Simulation summary

trigonal MoNaRbF$_{6}$ (P312) | GGA-PBEsol | single-crystal elastic constant C44 11.27 GPa | Poisson's ratio (Voigt–Reuss–Hill average) 0.323 | speed of sound (longitudinal, polycrystalline) 3.232 km/s | v$_{t}$ (polycrystal) 1.654 km/s | Debye temperature from elastic wave velocities 208.0 K
tetragonal Ni$_{2}$Pt$_{2}$Co$_{3}$Ru (P$\bar{4}$m2), external pressure of 4 GPa | WC | average DOS within approximately ±0.2 eV of the Fermi level 1.365 states/eV per atom | spin polarization ratio near the Fermi energy -28.45 % | maximum spin magnetic moment on a single atom 1.630 μ_B
rhombohedral WScN$_{3}$ (R3c) | PET-OMat-S (machine-learned potential) | E$_{form}$ -1.0 eV/atom
rhombohedral Bi$_{2}$RuLiO$_{6}$ (R3) | r²SCAN (remark: not the ground state; doubtful: it includes the strain energy of another functional's geometry) | E$_{form}$ -1.4 eV/atom
Mg2Cd3SeSTe3 (C222_1) | GGA-PBEsol | effective mass of electrons 0.13 m_0
tetragonal Nb$_{3}$Si$_{2}$ (P4/mbm) | GGA-PBEsol | average DOS within approximately ±0.2 eV of the Fermi level 0.717 states/eV per atom
hexagonal SnCuHf (P6$_{3}$/mmc) | PET-OMat-S (machine-learned potential) | isotropic shear modulus μ (Hill approximation) 52.45 GPa | E$_{Hill}$ 135.7 GPa | single-crystal elastic constant C11 179.9 GPa | single-crystal elastic constant C12 84.24 GPa | single-crystal elastic constant C13 78.21 GPa | single-crystal elastic constant C33 150.1 GPa
rhombohedral GeCl$_{3}$ (R$\bar{3}$) | HSE06+D3 | theoretical E$_{gap}$ 4.9 eV
dolomite CaMgC2O6 (R-3), -0.8% uniaxial strain along [11-20] | evGW0@r²SCAN | theoretical minimum vertical band gap 9.872 eV
trigonal NiCo$_{2}$HfSi$_{5}$ (P3m1), +1.6% strain applied along the [0001] axis | HSE | theoretical E$_{gap}$ 0.0 eV
tetragonal Co$_{2}$ZrP$_{2}$ (I4/mmm) | GGA-PBEsol | magnetic moment 0.2 μ_B/atom
trigonal AlIn$_{3}$NAs$_{3}$ (P3m1), +1.2% (0001) biaxial strain | HSE | cell volume per atom 24 Å3/atom
monoclinic SbO$_{2}$IF$_{8}$ (P2$_{1}$/c), external pressure of 2 GPa | rVV10 | softest optical mode frequency at q = 0 (negative if unstable) 49.33 cm⁻¹
tetragonal GeTi$_{4}$C$_{4}$Sn (I$\bar{4}$) | GGA-PBEsol | E$_{form}$ 0.2 eV/atom
C10H14MgN4O8 (P-1) | CAM-B3LYP | theoretical E$_{gap}$ 8.1 eV
tetragonal Pb$_{5}$Sr$_{3}$O$_{8}$ (I4mm) | r²SCAN | E$_{form}$ -1.8 eV/atom